{"compound": "reaction Ir(cod)(Cp)* → Ir(Cp)* + cod* on Ir(211) precovered with 7.7 CO per nm²", "system": "1.82 nm² cell, cod: 1,5-cyclooctadiene", "method": "rev-vdW-DF2", "remark": "this method missed its lab check on clean surfaces' barriers; the barrier may be too high, as the path starts above the reactants' lowest state; the clean surface was searched harder than the layer; no saddle was found on the path; it binds differently on the clean surface; the clean surface's value is doubtful", "coverage-induced shift of the proposed path's energy maximum (vs. clean surface, gas-phase reference) [eV]": 3.40}